Simulation summary

Calculations on a Ta substitutional in hcp Ru (space group #194) with GGA-PBEsol (remark: this method missed its lab check) yield a change in defect formation energy at -1.5% volumetric strain under hydrostatic deformation of 132 meV, a change in defect formation energy at +1.5% volumetric strain under hydrostatic deformation of -128 meV, a formation energy shift under -2% in-plane biaxial strain on (001) of 222 meV, a formation energy shift under +2% in-plane biaxial strain on (001) of -202 meV, a change in defect formation energy at -1% strain under uniaxial stress along [100] of 38 meV and a change in defect formation energy at +1% strain under uniaxial stress along [100] of -38 meV.

With r²SCAN+rVV10, we obtain for monoclinic HfO2, space group P21/c, doped with chromium (12.5% of cation sites) and containing 3.12% compensating oxygen vacancies (unstressed, disorder represented by a single Hf28Cr4O62 quasirandom cell) a monoclinic angle β of 99.1 degrees, a cell volume normalized per cation site of 33.89 Å3 and a spin-only net moment per cell, calculation started from ferromagnetic alignment of 12 Bohr magnetons.

With GGA-PBEsol, we obtain for Si2 W1 (space group #139) (C11b lattice, tensile axis [100], 8 GPa isotropic pressure maintained, all other σij relaxed, σ and ε taken from the pressurized state) (remark: past the first instability in r2SCAN) a Cauchy stress at 13.8% tensile strain of 39.5 GPa, a Cauchy stress at 14.4% tensile strain of 39.6 GPa, a Cauchy stress at 15% tensile strain of 39.6 GPa, a Cauchy stress at 15.6% tensile strain of 38.5 GPa, a Cauchy stress at 16.2% tensile strain of 37.2 GPa and a Cauchy stress at 17.5% tensile strain of 33.4 GPa.

Calculations on F in an interstitial position in 3C-SiC (space group #216) (charge +1, defect conc. 1E20 cm-3, w/o free-carrier scattering) with HSE06 (partly with r²SCAN force constants) + T-matrix and Boltzmann transport (remark: the same calculation in r2SCAN missed its lab check on dopants that give free carriers; the defect's scattering is probably a little low; from a small supercell, whose images affect the defect strongly; rough, as an atom is too loosely held to be harmonic) yield a mean defect-induced phonon scattering rate at 2 THz of 1.6 ns⁻¹, a mean defect-induced phonon scattering rate at 3 THz of 0.89 ns⁻¹, a mean defect-induced phonon scattering rate at 4 THz of 2.6 ns⁻¹, a mean defect-induced phonon scattering rate at 6 THz of 71 ns⁻¹, a mean defect-induced phonon scattering rate at 8 THz of 56 ns⁻¹ and a mean defect-induced phonon scattering rate at 12 THz of 56 ns⁻¹.

With HSE06 hybrid DFT, we obtain for a Cd substitutional in diamond cubic Si (remark: a charge may not be stable) an ε(-1/-2) − Ev of 0.95 eV and an Ec − ε(-1/-2) of 0.19 eV. Experiment gives Si (Fd-3m) a defect level above the valence band of 510 meV (single crystal, for Cd, double acceptor, 0/- level, substitutional, Poole-Frenkel corrected, assuming capture cross section varies as T^-2, DLTS) and a defect level below the conduction band of 0.45 eV (for Cd, double acceptor, (-/--), substitutional).

Calculations on gaseous WCl5(NEtMe)⁻ (doublet, anion of: pentachloro(ethylmethylamido)tungsten) with ωB97X-D3(BJ) yield a largest chlorine–tungsten–nitrogen bond angle of 179 degrees.

Calculations on the reactant complex of the gas-phase ligand exchange Ru(EtCp)(dmpd) + AlH3 → RuH(EtCp) + AlH2(dmpd) (singlet; dmpd: 2,4-dimethylpentadienyl) with PBE0-D3(BJ)//ωB97X-D3(BJ) (remark: not checked against measurements) yield an enthalpy at 298 K with respect to the infinitely separated reactants of -87.4 kJ mol⁻¹.

With RPBE//rev-vdW-DF2, we obtain for Al–Cl bond cleavage (Al(N(CH3)2)2Cl* → Al(N(CH3)2)2* + Cl*) on the Al/Ni termination of NiAl(110) (remark: this method puts whole depositions too far uphill) a surface reaction energy ΔE, each adsorbate in its own cell of 0.77 eV.

Calculations on the reaction CHCCHCCH* → CHCCH* + CHC* on Mo(321) with RPBE//rev-vdW-DF2 yield an activation energy from the adsorbed reactant of 1.02 eV.

With PBE0-D3(BJ), we obtain for the gas-phase reaction Ti(C5Me5)(OMe)3 + H2O → Ti(OH)(OMe)3 + C5Me5H a modulus of the imaginary harmonic frequency of the transition structure of 858 cm⁻¹, an O-H distance of the breaking bond at the TS of 1.321 Å, a Ti-C distance of the breaking bond at the TS of 3.512 Å, a RTS(C-H) for bond formation of 1.292 Å and a RTS(Ti-O) for bond formation of 1.999 Å.

Calculations on L21 Ni2TaAl (r2SCAN-relaxed structure) with HSE06 + Boltzmann transport with a constant mean free path (remark: the same calculation in r2SCAN missed its lab check; the lattice has imaginary phonons at 295 K in one or more functionals) yield an apparent carrier concentration from the magnitude of the mean Hall coefficient at 295 K of 1.95 ×10²² cm⁻³ and a Hall mobility at 295 K normalized to a 1 nm mean free path of 2.43 cm²/Vs.

With r²SCAN-D4//ωB97X-D3(BJ), we obtain for gaseous Cr(OH)⁻ (quintet, anion of: hydroxochromium) an Eel(septet) − Eel(quintet) of 0.08 eV.